Computed values

Task: estimate the HSE06 ΔSCF on r²SCAN+rVV10 geometries result for a surface Hf atom (bonded to 6 O, and to S of the adsorbate; 1.3 Å below the adsorbate-free surface's top heavy atom) beside reacted EtSH (split into C2H5S (on Hf) and H (on O)) on clean m-HfO<sub>2</sub>(-111) (at a coverage of 0.76/nm²) (remark: its lab check passed, but had no case like this; its calibration, in a metal, may not carry over; other products may be lower; less sure for a transition metal in a compound).
Answer: Hf 4f7/2 XPS peak position on a binding-energy scale zeroed at the adsorbate-free surface's vacuum level and calibrated with one measured line 21.35 eV